Compound	Case	Method	Remark	Result
amorphous Si3N4 with 4.3 NH2 and 4.3 NH per nm²	reaction [C2F3O2]* + Ru(EtCp)2 → EtCp* + [C2F3O2]Ru(EtCp) (Ru(EtCp)2 = bis(ethylcyclopentadienyl)ruthenium) at a full inhibitor layer of CF3COOH (bound by CF3COOH + NH2* → C2O2F3* + NH3; 3.4 per nm²), less one molecule per cell,, 1.16 nm² cell	optB88-vdW//r2SCAN+rVV10	not checked against measurements; from a constrained structure, not a true saddle; its edge-sharing tetrahedra may be unusually reactive; one patch of a glass that a learned potential made; the slab has a lower form	transition-state energy (relative to the separated reactants) 3.77 eV; activation barrier (from the adsorbed state) 4.89 eV
non-crystalline SiO₂ with 4.1 surface OH groups per square nanometer	reaction O-[C8H11O2Si]* + Ru(EtCp)2 → O-Ru(EtCp)* + [C8H11O2Si]EtCp (Ru(EtCp)2 = bis(ethylcyclopentadienyl)ruthenium) at a full inhibitor layer of trimethoxy(phenyl)silane (bound by SiPh(OMe)3 + H* → SiC8H11O2* + CH4O; 2.1 per nm²), less one molecule per cell,, lateral cell area: 1.45 nm²	r2SCAN+rVV10	not checked against measurements; a higher saddle may lie on the way; from a constrained structure, not a true saddle; one patch of a glass that a learned potential made; the reference layer relaxed to a lower form; the slab has a lower form	transition-state energy (relative to the separated reactants) 3.74 eV; activation barrier (from the adsorbed state) 4.69 eV
hydroxylated monoclinic ZrO₂(-111) with 4.5 bridging OH nm⁻²	reaction O-H* + Ru(EtCp)2 → O-Ru(EtCp)* + EtCpH (Ru(EtCp)2 = bis(ethylcyclopentadienyl)ruthenium) at a full inhibitor layer of acetylacetone (enol) (bound by Hacac + OH* → C5H7O2* + H2O; 3.0 per nm²), lateral cell area: 1.33 nm²	r2SCAN+rVV10	not checked against measurements; from a constrained structure, not a true saddle	transition-state energy (relative to the separated reactants) 4.73 eV; activation barrier (from the adsorbed state) 5.44 eV; shift of the transition-state energy by the inhibitor (inhibited less uninhibited surface, each at its best site) 3.94 eV
bare Ru(0001)	reaction HfCpCl3 → Hf(C5H5)Cl2* + Cl* (HfCpCl3 = trichloro(cyclopentadienyl)hafnium) at a full inhibitor layer of butanethiol (bound by BuSH → C4H9S* + ½ H2; 5.7 per nm²), less one molecule per cell,, 1.57 nm² cell	r2SCAN+rVV10	not checked against measurements; the inhibitors move aside, over an unknown barrier; the top may be a constrained point on the way into the layer	transition-state energy (relative to the separated reactants) 0.64 eV; shift of the transition-state energy by the inhibitor (inhibited less uninhibited surface, each at its best site) 3.52 eV
O-Ru(EtCp)* on amorphous Ta₂O₅ (4.7 OH nm⁻²) formed from Ru(EtCp)2 and O-H* by EtCpH elimination	reaction Ru(EtCp)* + H2 → RuH* + EtCpH, lateral cell area: 1.27 nm²	ωB97M-V//r2SCAN+rVV10	not checked against measurements; a lower path may exist; one patch of a glass that a learned potential made; the saddle covers only part of the step; the slab has a lower form	transition-state energy (relative to the separated reactants) 1.04 eV
amorphous Si₄₀O₇₀ cell representing SiOₓ at x = 1.75	reaction Si-Si + HF → Si-F + H-Si of one molecule with one Si-Si bond, lowest among the bonds of this kind examined	rev-vdW-DF2 on r2SCAN+rVV10 geometries	barely checked against measurements; the glass is a bond-switching model; probably about 0.2 eV too low, to judge by coupled cluster on molecules; a higher saddle may lie on the way	transition-state energy (relative to the free gas and the empty glass) 1.10 eV
Mo (110), bare	reaction Ru(EtCp)2 → Ru(EtCp)* + EtCp* (Ru(EtCp)2 = bis(ethylcyclopentadienyl)ruthenium) at a full inhibitor layer of butylphosphonic acid (bound by BuPO3H2 → PC4H10O3* + ½ H2; 5.9 per nm²), lateral cell area: 1.54 nm²	rev-vdW-DF2//r2SCAN+rVV10	not checked against measurements; a structure isn't fully relaxed; a surface atom is drawn up, over an unknown barrier; from a constrained structure, not a true saddle; its electronic state is in doubt	transition-state energy (relative to the separated reactants) 9.10 eV; activation barrier (from the adsorbed state) 9.55 eV; shift of the transition-state energy by the inhibitor (inhibited less uninhibited surface, each at its best site) 11.26 eV
W (110), bare	reaction Hf(NMe2)4 → Hf(NMe2)3* + NMe2* (Hf(NMe2)4 = tetrakis(dimethylamido)hafnium) at a full inhibitor layer of trichloro(propyl)silane (bound by Si(nPr)Cl3 → SiC3H7* + 3 Cl*; 1.3 per nm²), lateral cell area: 1.48 nm²	r2SCAN+rVV10	not checked against measurements; from a constrained structure, not a true saddle; the inhibitors move aside, over an unknown barrier	transition-state energy (relative to the separated reactants) -1.15 eV; activation barrier (from the adsorbed state) 0.41 eV; shift of the transition-state energy by the inhibitor (inhibited less uninhibited surface, each at its best site) 2.43 eV
Si₄₂C₁₀O₆₄ model of amorphous silicon oxycarbide containing 9 at.% carbon and no hydrogen	reaction Si-O + HCl → Si-Cl + H-O of one molecule with one Si-O bond, single typical site: bond length 1.67 Å, Si under attack with 3 O and 1 C neighbors, departing O with 2 Si neighbors and a bond angle of 131°	PBE0-D3(BJ) on r2SCAN+rVV10 geometries	barely checked against measurements; the glass is a bond-switching model; probably about 0.2 eV too low, to judge by coupled cluster on molecules	transition-state energy (relative to the free gas and the empty glass) 1.51 eV; activation barrier (from the molecule's lowest state beside the bond) 2.05 eV
hydrogenated amorphous silicon carbonitride (SiCN:H) with 21% H (modelled as Si46N32C26H28)	reaction Si-N + HF → Si-F + H-N of one molecule with one Si-N bond, at one 1.81 Å bond picked for a low transition state, with the attacked Si bonded to 2 N and 2 C, and the leaving N to 3 Si at angles of 95° and 130° to the bond	PBE0-D3(BJ) on r2SCAN+rVV10 geometries	barely checked against measurements; the glass is a bond-switching model; this glass's gap and easiest reactions may be those of defects; probably about 0.2 eV too low, to judge by coupled cluster on molecules; the highest of 2 saddles	transition-state energy (relative to the free gas and the empty glass) -0.14 eV; activation barrier (from the molecule's lowest state beside the bond) 0.10 eV
organosilicate glass (SiCOH) with CH3/Si = 1/3 (Si₃₀C₁₀O₅₅H₃₀ model)	reaction Si-CH3 + H2O → Si-OH + CH4 of one molecule with one Si-CH3 bond, attack on Si bonded to 3 O and 1 C, cleaving one typical 1.83 Å bond to C that carries 3 H and 1 Si, at 110°, 111° and 111° to that bond	r2SCAN+rVV10	barely checked against measurements; the glass is a bond-switching model; probably about 0.2 eV too low, to judge by coupled cluster on molecules	transition-state energy (relative to the free gas and the empty glass) 1.68 eV; activation barrier (from the molecule's lowest state beside the bond) 2.15 eV
clean TiN(100)	reaction Ru(tmm)(CO)3 → Ru(tmm)(CO)2* + CO* (Ru(tmm)(CO)3 = tricarbonyl(trimethylenemethane)ruthenium) at a full inhibitor layer of trichloro(propyl)silane (bound by Si(nPr)Cl3 → SiC3H7Cl2* + Cl*; 1.7 per nm²), lateral cell area: 1.78 nm²	optB88-vdW//r2SCAN+rVV10	not checked against measurements; from a constrained structure, not a true saddle	transition-state energy (relative to the separated reactants) 0.30 eV; activation barrier (from the adsorbed state) 1.50 eV; shift of the transition-state energy by the inhibitor (inhibited less uninhibited surface, each at its best site) 0.87 eV
amorphous Al2O3 with 7.2 OH per nm²	reaction O-[C4H12NSi]* + MoCp2H2 → O-MoH(C5H5)2* + [C4H12NSi]H (MoCp2H2 = bis(cyclopentadienyl)dihydridomolybdenum) at a full inhibitor layer of bis(dimethylamino)dimethylsilane (bound by SiMe2(NMe2)2 + H* → SiC4H12N* + C2H7N; 1.8 per nm²), less one molecule per cell,, 1.11 nm² cell	ωB97M-V//r2SCAN+rVV10	not checked against measurements; from a constrained structure, not a true saddle; one patch of a glass that a learned potential made; the slab has a lower form	transition-state energy (relative to the separated reactants) 2.22 eV; activation barrier (from the adsorbed state) 3.46 eV
bare C54-TiSi₂(001) slab	reaction HfCl4 → HfCl3* + Cl* at a full inhibitor layer of butanal (bound by butanal → C4H7O* + H*; 3.8 per nm²), less one molecule per cell,, lateral cell area: 1.57 nm²	rev-vdW-DF2//r2SCAN+rVV10	not checked against measurements; other bonds change too; the inhibitors move aside, over an unknown barrier; the slab has a lower form	transition-state energy (relative to the separated reactants) -1.96 eV; shift of the transition-state energy by the inhibitor (inhibited less uninhibited surface, each at its best site) 1.26 eV; reaction energy (from the separated reactants to the adsorbed products) -1.99 eV
In₂O₃ (amorphous)	reaction In-O + H2O → In-OH + H-O of one molecule with one In-O bond, single reaction site picked for a low TS: breaking bond 2.02 Å, first shell of attacked In 6 O, first shell of leaving O 3 In, angles to the bond at leaving atom 98° and 138°	r2SCAN on r2SCAN+rVV10 geometries	barely checked against measurements; a learned potential made the glass; other bonds change too; probably about 0.2 eV too low, to judge by coupled cluster on molecules; the search is unsure in glasses with a metal; the attacked bond doesn't fully break	transition-state energy (relative to the free gas and the empty glass) 0.33 eV; activation barrier (from the molecule's lowest state beside the bond) 0.47 eV
amorphous WO3 with 4.1 OH per nm² (a model of tungsten's native oxide)	reaction O-H* + Ru(EtCp)2 → O-Ru(EtCp)* + EtCpH (Ru(EtCp)2 = bis(ethylcyclopentadienyl)ruthenium) at a full inhibitor layer of bis(dimethylamino)dimethylsilane (bound by SiMe2(NMe2)2 + 2 H* → SiC4H13N* + C2H7N; 2.0 per nm²), less one molecule per cell,, 1.46 nm² cell	optB88-vdW//r2SCAN+rVV10	not checked against measurements; from a constrained structure, not a true saddle; one patch of a glass that a learned potential made	transition-state energy (relative to the separated reactants) 0.47 eV; activation barrier (from the adsorbed state) 1.87 eV; shift of the transition-state energy by the inhibitor (inhibited less uninhibited surface, each at its best site) 0.86 eV
bare Cu(111)	reaction HfCp(NMe2)3 → C11H22HfN3* + H* (by C-H scission; HfCp(NMe2)3 = (cyclopentadienyl)tris(dimethylamido)hafnium) at a full inhibitor layer of pyrrole (bound by pyrrole → C4H4N* + ½ H2; 4.0 per nm²), less one molecule per cell,, 1.48 nm² cell	optB88-vdW//r2SCAN+rVV10	not checked against measurements	transition-state energy (relative to the separated reactants) -0.60 eV; activation barrier (from the adsorbed state) 0.70 eV; shift of the transition-state energy by the inhibitor (inhibited less uninhibited surface, each at its best site) -0.07 eV
methylated silica glass (SiCOH) with three Si atoms for every two methyl groups (simulation cell Si₂₇C₁₈O₄₅H₅₄)	reaction Si-CH3 + HBr → Si-Br + CH4 of one molecule with one Si-CH3 bond, for one 1.85 Å Si–C bond selected for low product energy, attacked Si coordinated by 3 O and 1 C, leaving C by 3 H and 1 Si, at 111°, 111° and 111° to the breaking bond	r2SCAN+rVV10	barely checked against measurements; the glass is a bond-switching model; probably about 0.2 eV too low, to judge by coupled cluster on molecules	transition-state energy (relative to the free gas and the empty glass) 1.50 eV; activation barrier (from the molecule's lowest state beside the bond) 1.61 eV
model of the native oxide film on cobalt, wurtzite CoO(0001) with bridging OH at a surface density of 5.7 nm⁻²	reaction [C5H7O2]* + Hf(NMe2)4 → NMe2* + [C5H7O2]Hf(NMe2)3* (Hf(NMe2)4 = tetrakis(dimethylamido)hafnium) at a full inhibitor layer of acetylacetone (enol) (bound by Hacac + OH* → C5H7O2* + H2O; 2.8 per nm²), lateral cell area: 1.40 nm²	optB88-vdW//r2SCAN+rVV10	not checked against measurements; a higher saddle may lie on the way; an unconfirmed saddle; other bonds change too; this method nearly closes the oxide's gap	transition-state energy (relative to the separated reactants) 2.35 eV; activation barrier (from the adsorbed state) 3.29 eV
amorphous Si:H at 10 at.% H concentration (cell composition H₁₂Si₁₀₈)	reaction Si-H + H2O → Si-OH + H2 of one molecule with one Si-H bond, at one 1.5 Å bond picked for a low product, with the attacked Si bonded to 1 H and 3 Si, and the leaving H to 1 Si	r2SCAN+rVV10	barely checked against measurements; a learned potential made the glass; some cells of the glass have a lower form; probably about 0.2 eV too low, to judge by coupled cluster on molecules	transition-state energy (relative to the free gas and the empty glass) 1.22 eV
Pt (111), bare	reaction HfCp2Cl2 → C10H9Cl2Hf* + H* (by C-H scission; HfCp2Cl2 = dichlorobis(cyclopentadienyl)hafnium), lateral cell area: 1.07 nm²	rev-vdW-DF2//r2SCAN+rVV10	r2SCAN+rVV10 missed its lab check on barriers; a lower path may exist; its electronic state is in doubt	transition-state energy (relative to the separated reactants) -0.71 eV
CH₂-bridged OSG (SiCOH) with CH₂ at 25% of the bridging sites (modeled as Si₃₂C₁₆O₄₈H₃₂)	reaction Si-O + H2O → Si-OH + H-O of one molecule with one Si-O bond, lowest among the bonds of this kind examined	rev-vdW-DF2 on r2SCAN+rVV10 geometries	barely checked against measurements; the glass is a bond-switching model; probably about 0.2 eV too low, to judge by coupled cluster on molecules	transition-state energy (relative to the free gas and the empty glass) 0.76 eV
Si₂N₂O (amorphous)	reaction Si-O + H2O → Si-OH + H-O of one molecule with one Si-O bond, single typical site: bond length 1.61 Å, Si under attack with 3 O and 1 N neighbors, departing O with 2 Si neighbors and a bond angle of 122°	r2SCAN+rVV10	barely checked against measurements; a learned potential made the glass; probably about 0.2 eV too low, to judge by coupled cluster on molecules; the attacked bond doesn't fully break	transition-state energy (relative to the free gas and the empty glass) 2.32 eV; activation barrier (from the molecule's lowest state beside the bond) 2.55 eV
otherwise H-terminated 4H-SiC(000-1)	reaction SiH2(g) + CH3* → CH2(SiH3)* (insertion in a surface bond) at a surface C atom, with an H-terminated C neighbour, 0.98 nm² supercell	HSE06-D3(BJ)//r2SCAN+rVV10	not checked against measurements; a structure isn't fully relaxed	transition-state energy (relative to the separated reactants) 0.28 eV
silicon-rich amorphous SiN:H containing 13 at.% hydrogen (modeled as Si₅₂N₅₆H₁₆)	reaction Si-N + H2O → Si-OH + H-N of one molecule with one Si-N bond, at one 1.73 Å bond picked as typical, with the attacked Si bonded to 1 H, 2 N and 1 Si, and the leaving N to 3 Si at angles of 108° and 127° to the bond	r2SCAN+rVV10	barely checked against measurements; the glass is a bond-switching model; probably about 0.2 eV too low, to judge by coupled cluster on molecules; the attacked bond doesn't fully break	transition-state energy (relative to the free gas and the empty glass) 1.30 eV
non-crystalline HfO₂ with 6.7 surface OH groups per square nanometer	reaction HfCl4 → HfCl3* + Cl* at a full inhibitor layer of butanethiol (bound by BuSH + OH* → C4H9S* + H2O; 3.3 per nm²), less one molecule per cell,, lateral cell area: 1.19 nm²	HSE06-D3(BJ)//r2SCAN+rVV10	not checked against measurements; one patch of a glass that a learned potential made	transition-state energy (relative to the separated reactants) -1.22 eV; activation barrier (from the adsorbed state) 0.71 eV; shift of the transition-state energy by the inhibitor (inhibited less uninhibited surface, each at its best site) 1.15 eV; reaction energy (from the separated reactants to the adsorbed products) -1.48 eV
hydrogenated amorphous silicon carbon nitride (SiCN:H) with 39 at.% H (model composition Si₃₆N₂₂C₂₈H₅₄)	reaction Si-CH3 + HBr → Si-Br + CH4 of one molecule with one Si-CH3 bond, attack at the Si of one SiN1C3 unit, 1.87 Å bond picked for low saddle-point energy, leaving C attached to 3 H and 1 Si at 111°, 111° and 112° to this bond	r2SCAN on r2SCAN+rVV10 geometries	barely checked against measurements; the glass is a bond-switching model; probably about 0.2 eV too low, to judge by coupled cluster on molecules; the highest of 2 saddles; a higher saddle may lie on the way	transition-state energy (relative to the free gas and the empty glass) 0.74 eV; activation barrier (from the molecule's lowest state beside the bond) 0.69 eV
H-covered GaN(0001) surface	reaction SiH2(g) + H* → SiH3* (insertion in a surface bond) at a surface Ga atom, θ(H) = 3/4, in-plane cell area 1.05 nm²	RPBE//r2SCAN+rVV10	not checked against measurements; a structure isn't fully relaxed	transition-state energy (relative to the separated reactants) -0.75 eV
amorphous MoO3 with 4.1 OH per nm² (a model of molybdenum's native oxide)	reaction Hf(NMe2)4 → Hf(NMe2)3* + NMe2* (Hf(NMe2)4 = tetrakis(dimethylamido)hafnium) at a full inhibitor layer of (dimethylamino)trimethylsilane (bound by SiMe3(NMe2) + H* → SiC3H9* + C2H7N; 2.7 per nm²), less one molecule per cell,, 1.46 nm² cell	rev-vdW-DF2//r2SCAN+rVV10	not checked against measurements; from a constrained structure, not a true saddle; one patch of a glass that a learned potential made	transition-state energy (relative to the separated reactants) -0.02 eV; activation barrier (from the adsorbed state) 1.14 eV; shift of the transition-state energy by the inhibitor (inhibited less uninhibited surface, each at its best site) 1.05 eV
7 at.% F-doped silica glass (SiOF) modeled as Si₃₆F₈O₆₈	reaction Si-O + H2 → Si-H + H-O of one molecule with one Si-O bond, scissile bond of 1.63 Å chosen to give a low-energy product, attacked Si center 4-fold coordinated by O, departing O 2-fold by Si with a bond angle of 123°	r2SCAN on r2SCAN+rVV10 geometries	barely checked against measurements; the glass is a bond-switching model; probably about 0.2 eV too low, to judge by coupled cluster on molecules	transition-state energy (relative to the free gas and the empty glass) 2.31 eV; activation barrier (from the molecule's lowest state beside the bond) 2.25 eV
Cu2O(100) with 5.6 bridging OH per nm² (a model of copper's native oxide)	reaction O-H* + Hf(NMe2)4 → O-Hf(NMe2)3* + HNMe2 (Hf(NMe2)4 = tetrakis(dimethylamido)hafnium) at a full inhibitor layer of 3-hexyne (bound by hexyne + H* → C6H11*; 2.8 per nm²), less one molecule per cell,, 1.43 nm² cell	rev-vdW-DF2//r2SCAN+rVV10	not checked against measurements	transition-state energy (relative to the separated reactants) -0.02 eV; activation barrier (from the adsorbed state) 0.69 eV; reaction energy (from the separated reactants to the adsorbed products) -0.79 eV; reaction energy (from the separated reactants to the separated products) -0.59 eV
non-crystalline InGaZnO₄ with 6.9 surface OH per nm²	reaction O-GaEt2* + H2O → O-GaEt(OH)* + C2H6 (co-reactant's ligand exchange; following O-H* + GaEt3 → O-GaEt2* + C2H6; the grafted Ga is bonded to two O of the surface), 1.16 nm² slab cell	rev-vdW-DF2//r2SCAN+rVV10	r2SCAN+rVV10 missed its lab check on barriers; a lower path may exist; one patch of a glass that a learned potential made	transition-state energy (relative to the separated reactants) 0.48 eV; reverse barrier (from the adsorbed products) 1.57 eV